Simulation summary

crystal  symmetry  system  functional  remark  result
CoNiCuAl3  Pm  -2.25% biaxial strain in the (010) plane  WC  -  magnetic moment per atom 0.08 μB per atom
GaKO$_{4}$Si  No. 173  -  HSE06@PBE  -  calculated direct gap E$_{g}$,dir 5.910 eV
cubic perovskite CaCl$_{3}$Cs  -  -  DFT (LDA)  without LO-TO splitting  highest Γ-point phonon frequency 305 cm⁻¹
C$_{3}$Sn$_{2}$  No. 160  -  rVV10  -  volume per atom 14.9 Å^3/atom